DFT results

According to DD-r2SCAN, As on Hf's site in monoclinic HfO2 [P21/c] (net spin 0 μB at charge +1 and 1 μB at charge 0) (remark: one charge is never the lowest (negative U); such values missed their lab check) has an E(q = +1, Req of q = 0) − E(q = +1, Req of q = +1) of 2.18 eV, a S (q = +1, from the q = 0 geometry) of 53, an energy of the effective phonon mode at charge +1, 1D configuration coordinate for the +1/0 transition of 38 meV, an E(q = 0, Req of q = +1) − E(q = 0, Req of q = 0) of 2.41 eV, a S (q = 0, from the q = +1 geometry) of 83 and an energy of the effective phonon mode at charge 0, 1D configuration coordinate for the +1/0 transition of 27 meV.